Computed values

Calculations on As2S2O9 (P21/c) with a photodiode's simulation (drift-diffusion, with HSE06's gap and AMSET on r²SCAN's bands) yield a bandwidth-efficiency product of 0.00 GHz and a quantum efficiency at 248 nm of 0.00 %. Calculations on YAl3O6 (C2/c) with DFT-r2SCAN yield a lattice thermal conductivity in its best direction at 300 K by the Boltzmann equation in r2SCAN of 9.87 W/(m K). With DFT-r2SCAN, we obtain for the CaSrP₂(112̄2) surface (P6̄2m) (remark: may be polar) a surface energy of 0.86 J/m². With DFT-r2SCAN, we obtain for AlZnSbTe (Pmc2₁) (temperature: 300) a lattice thermal conductivity in its best direction at 300 K by the Boltzmann equation in r2SCAN of 13.04 W/(m K), a mean lattice thermal conductivity with one isotope of each element at 300 K by the Boltzmann equation in r2SCAN of 12.62 W/(m K), a share of the heat-carrying phonons' scattering that is by four-phonon collisions at 300 K by the Boltzmann equation in r2SCAN of 13.0 %, a free path beyond which half of the heat is carried at 300 K by the Boltzmann equation in r2SCAN of 175.9 nm, a lattice thermal conductivity along a at 300 K by the Boltzmann equation in r2SCAN of 13.04 W/(m K) and a lattice thermal conductivity along b at 300 K by the Boltzmann equation in r2SCAN of 11.92 W/(m K).